DFT results

## reaction SiHI* → SiI* + H* on Si-terminated ZrSi2(021) (axes c < a < b)
harmonic transition-state theory on optB88-vdW//rev-vdW-DF2 results
remark: the same calculation in rev-vdW-DF2 missed its lab check on barriers
log10 of the forward rate coefficient in s⁻¹ at 200 °C: 10.0
log10 of the forward rate coefficient in s⁻¹ at 300 °C: 10.5
log10 of the forward rate coefficient in s⁻¹ at 400 °C: 10.9
log10 of the reverse reaction rate per site in s⁻¹ at unit coverages and 300 °C: 5.8

## loss of one F atom from adsorbed SiClF$_{2}$ to the Co/Si-terminated CoSi(100) surface, leaving SiClF* and F*
harmonic transition-state theory on RPBE//rev-vdW-DF2 results
remark: no saddle was found on the path
log10 of the forward rate coefficient in s⁻¹ at 200 °C: 6.3
log10 of the forward rate coefficient in s⁻¹ at 300 °C: 7.6
log10 of the forward rate coefficient in s⁻¹ at 400 °C: 8.5

## the reaction WOBr* → WO* + Br* on W(110)
harmonic transition-state theory on optB88-vdW//rev-vdW-DF2 results
remark: the same calculation in rev-vdW-DF2 missed its lab check on barriers
log10 of the forward rate coefficient in s⁻¹ at 200 °C: 6.6
log10 of the forward rate coefficient in s⁻¹ at 300 °C: 7.6
log10 of the forward rate coefficient in s⁻¹ at 400 °C: 8.3
log10 of the reverse reaction rate per site in s⁻¹ at unit coverages and 300 °C: 12.2

## surface reaction Al(C$_{2}$H$_{5}$)$_{3}$* + CuI* ⟶ Al(C$_{2}$H$_{5}$)$_{3}$I* + Cu* on the Al-terminated (001) slab of θ-phase CuAl$_{2}$
harmonic transition-state theory on RPBE//rev-vdW-DF2 results
remark: the surface itself rearranges; further bonds break past the saddle
log10 of the forward rate constant in s⁻¹ at 200 °C, per site at unit coverages: 4.0
log10 of the forward rate constant in s⁻¹ at 300 °C, per site at unit coverages: 5.3
log10 of the forward rate constant in s⁻¹ at 400 °C, per site at unit coverages: 6.3
log10 of the reverse reaction rate per site in s⁻¹ at unit coverages and 300 °C: 7.8